Compound & System & Theory & Remark & Result \\
\hline
amorphous ternary oxide containing gallium and zinc in a mole ratio of 1 to 2 & O atom (bonded to 1 Ga and 3 Zn; 2.96 Å from the defect) at an O vacancy (charge 0; the missing O was bonded to 1 Ga and 3 Zn; nearest metals Zn at 1.7 Å, Zn at 1.8 Å, Zn at 1.9 Å, Ga at 3.0 Å and Zn at 3.2 Å) & DFT-r2SCAN & such values missed their lab check; a learned potential made the glass; includes a lasting rearrangement of the glass & C_Q(¹⁷O) 4.31 MHz; quadrupolar asymmetry parameter η$_{Q}$ 0.35 \\
a-InGaZnO$_{4}$ (cooling rate 3 K/ps) & O atom (bonded to 1 In, 2 Ga and 1 Zn; 3.80 Å from the defect) at an O vacancy (charge +2; the missing O was bonded to 1 In and 1 Ga; nearest metals In at 2.3 Å, Zn at 2.9 Å, Ga at 3.1 Å, In at 3.2 Å and In at 3.3 Å) & HSE06 on r2SCAN geometries & such values missed their lab check; a learned potential made the glass; includes a lasting rearrangement of the glass & C_Q(¹⁷O) -1.93 MHz \\
amorphous ternary oxide containing gallium and zinc in a mole ratio of 5 to 1 & O atom (bonded to 3 Ga and 1 Zn; 2.90 Å from the defect) at an O vacancy holding two H (charge +2; as one H on metal and a hydroxyl; the missing O was bonded to 3 Ga; nearest metals Ga at 1.8 Å, Ga at 2.0 Å, Ga at 2.2 Å, Ga at 3.1 Å and Zn at 3.6 Å) & DFT-r2SCAN & such values missed their lab check; a learned potential made the glass & C_Q(¹⁷O) -2.12 MHz; quadrupolar asymmetry parameter η$_{Q}$ 0.65 \\
amorphous In-Ga oxide (In:Ga = 1:2) & O atom (bonded to 1 In and 2 Ga; 3.50 Å from the defect) at an O vacancy (charge +2; the missing O was bonded to 1 In and 2 Ga; nearest metals In at 2.4 Å, Ga at 2.5 Å, Ga at 2.6 Å, Ga at 2.8 Å and Ga at 3.2 Å) & DFT-r2SCAN & such values missed their lab check; a learned potential made the glass; includes a lasting rearrangement of the glass & C_Q(¹⁷O) 4.83 MHz; quadrupolar asymmetry parameter η$_{Q}$ 0.86 \\
amorphous In-Ga oxide (In:Ga = 1:1) & O atom (bonded to 2 In and 1 Ga; to 2 In and 2 Ga without the defect; 2.73 Å from the defect) at an O vacancy with one H 3.4 Å away (charge -1; as H on metal; the missing O was bonded to 3 In and 1 Ga; the metals nearest to the vacant site are In at 1.5 Å, In at 2.0 Å, Ga at 2.2 Å, In at 3.3 Å and Ga at 3.6 Å) & HSE06 on r2SCAN geometries & such values missed their lab check; a learned potential made the glass; metals trap two of the electrons, and in HSE06 such forms are almost never as stable as charge +1 & C_Q(¹⁷O) 4.73 MHz \\
amorphous phase of In-Ga-Zn-O with 1:1:4 cation stoichiometry & O atom (bonded to 1 In, 1 Ga and 1 Zn; to 1 In, 1 Ga and 2 Zn without the defect; 1.84 Å from the defect) at interstitial H (charge +1; as a hydroxyl; nearest metals Zn at 2.4 Å, Ga at 2.4 Å, Zn at 2.6 Å, In at 2.7 Å and Ga at 3.3 Å) & DFT-r2SCAN & such values missed their lab check; a learned potential made the glass; includes a lasting rearrangement of the glass & C_Q(¹⁷O) 2.46 MHz; quadrupolar asymmetry parameter η$_{Q}$ 0.65 \\
amorphous Ga2O3 & O atom (bonded to 3 Ga; 3.88 Å from the defect) at an O vacancy with one H 2.1 Å away (charge -1; as H on metal; the missing O was bonded to 3 Ga; the metals nearest to the vacant site are Ga at 1.4 Å, Ga at 1.6 Å, Ga at 2.2 Å, Ga at 3.2 Å and Ga at 3.6 Å) & LAK on r2SCAN geometries & such values missed their lab check; a learned potential made the glass; metals trap two of the electrons & C_Q(¹⁷O) 5.96 MHz \\
amorphous In-Ga-Zn oxide (In:Ga:Zn = 2:1:1) & O atom (bonded to 1 In, 1 Ga and 2 Zn at 1.90 to 2.29 Å), defect-free, quenched sample 8 & HSE06 on r2SCAN geometries & such values missed their lab check; a learned potential made the glass & C_Q(¹⁷O) 3.97 MHz \\